| Formula | Space group | System | Functional | Remark | Result |
|---|---|---|---|---|---|
| gas-phase dissociation GeMe2Et → GeMeEt + CH3 | - | - | ωB97M-V//ωB97X-D3(BJ) | not checked against measurements | bond dissociation energy D_0 2.01 eV |
| Si dangling bond back-bonded to three O atoms near the interface of SiO2 on Si0.75Ge0.25(001) strained to Si | - | 3.6 Å into the amorphous SiO2 from interface 2, total charge 0, reaction: Si-Cl + H2O → Si-OH + HCl | HSE | one path at one site in one model; not checked against measurements | reverse barrier 1.34 eV |
| Ru(tmm)(CO)3 adsorbed on Ru(0001) precovered with 3.8 NH per nm² | - | 1.59 nm² cell, tmm: trimethylenemethane | optB88-vdW//rev-vdW-DF2 | the same calculation in rev-vdW-DF2 missed its lab check on clean surfaces; an adsorbed state may be short-lived | adsorption energy E_ads (negative = bound) -2.68 eV; adsorption energy difference from the bare surface (positive if weaker) 0.54 eV |
| CoSi2(111) (bare, Si-Co-Si termination) | - | surface Co atom (bonded to 7 Si, and to Sn of the adsorbate; 0.4 Å below the adsorbate-free surface's top heavy atom) beside reacted Sn(NMe2)4 (split into C6H18N3Sn (on Co and Si) and C2H6N (on Si)), coverage = 0.91/nm2 | r²SCAN on r²SCAN+rVV10 geometries | other products may be lower | ground-state QTAIM charge of Co -0.90 e; Bader charge on Co in the core-hole state, including the charge of the hole -0.65 e |
| Zr5Sb3P | P63/mcm | relaxed using the r2SCAN functional | r²SCAN + spin-orbit coupling | - | ballistic conductance per unit area across the (0001) plane 0.431 ×10¹⁵ S/m²; ballistic conductance per unit area across the (10-10) plane 0.316 ×10¹⁵ S/m²; ballistic conductance per unit area across the (11-20) plane 0.317 ×10¹⁵ S/m²; ballistic conductance per unit area across the (10-11) plane 0.396 ×10¹⁵ S/m² |
| an O vacancy in a stack of amorphous SiO2 between W(110) electrodes with 1.8 more O per nm² | - | 1.7 Å from the electrode's outer plane at interface 1, at a site bonded to 1 Si + 2 W, 8.8×10¹³ per cm² | HSE | one site in one model | Bader charge transfer from defect to electrode, in electrons gained by the electrode 0.40 |
| diffusion of the Al vacancy in bulk Al3Sc | - | - | RPBE | the same calculation in r2SCAN missed its lab check | migration energy barrier 0.91 eV |
| a-In-Ga-O (cation ratio In:Ga = 1:2) | - | O atom (neighbours Ga at 1.82 Å (which has 4 O), Ga at 1.88 Å (4 O), In at 2.15 Å (4 O); 2.87 Å from the defect) at an O vacancy (charge +1; the missing O was bonded to 1 In and 3 Ga; nearest metals In at 2.0 Å, Ga at 2.1 Å, Ga at 2.2 Å, Ga at 2.4 Å and Ga at 3.1 Å) | r²SCAN | not checked against measurements; a learned potential made the glass; this form is never the stable one in HSE06 | isotropic component of the ¹⁷O hyperfine tensor -112 MHz; smallest-magnitude principal component of the oxygen-17 hyperfine interaction -100 MHz; principal ¹⁷O HFCC (middle in magnitude) -101 MHz; principal value of A(¹⁷O) with the largest magnitude -135 MHz |